r²SCAN predicts that Mg3Ag5 [C2/m] has a mean Mg-site bond distance (CN = 12) of 2.936 Å.